At the r2SCAN+rVV10 level, monoclinic AsOBr in C2, No. 5 shows a cell volume per atom of 23.5 Å^3/atom.